First-principles data

tetragonal CaRu2Zn2B [P4/mmm] by r2SCAN -> absolute value of the nuclear quadrupole coupling constant of ruthenium 149 MHz, Ru NQR frequency ν_NQR (highest line) 42.4 MHz, electric field gradient Vzz at Zn -0.08 ×10²¹ V/m², ηQ(Zn) 0.00, absolute value of the nuclear quadrupole coupling constant of zinc 0.242 MHz, Zn NQR frequency ν_NQR (highest line) 0.073 MHz
orthorhombic CmRuCu [Imma] by r2SCAN -> absolute value of the nuclear quadrupole coupling constant of copper 29.1 MHz, Cu NQR frequency ν_NQR (highest line) 14.6 MHz